Simulation summary

At the r2SCAN level, SrSc₂SnO₆ in R32 shows an electron effective mass of 0.46 m₀.
At the PBE level, monoclinic silver carbonate (+1.2% shear strain between [100] and [010]) shows an electron effective mass of 0.74 m₀.
According to PBE, AlGaAsP in Pmm2 (-2.4% biaxial strain in the (010) plane) has an electron effective mass of 0.36 m₀.
At the LDA level, K₂TaPO₆ in Fm-3m shows an electron effective mass of 0.71 m₀.
At the PBEsol level, an isolated sheet of In₃GaSe₃S (-0.75% biaxial strain in its plane) shows an electron effective mass of 0.19 m₀.
According to PBE+D3(BJ), WMo₃S₈ in Imm2 (remark: doubtful) has an electron effective mass of 0.58 m₀.
At the GFN1-xTB (tight binding) level, Si5GeN8 in Pm (+1.5% uniaxial strain along [100], other dimensions held) (remark: doubtful) shows an electron effective mass of 0.71 m₀.
According to SCAN, GeSiO₄ in P6₃ has an electron effective mass of 0.53 m₀.
According to PBEsol, an isolated sheet of Mo₂S₃Se (+1% biaxial strain in its plane) has an electron effective mass of 0.46 m₀.
At the LDA level, Ag2S in Pn-3m shows an electron effective mass of 0.37 m₀. Measurements on Ag2S (P21/c) find an electron mass of 0.2 m_e (300 K).
At the LDA level, Al3B3N5P in Amm2 shows an electron effective mass of 0.48 m₀.
At the AM05 level, InSc2AlN4 in P-4m2 (-0.75% biaxial strain in the (001) plane) shows an electron effective mass of 0.31 m₀.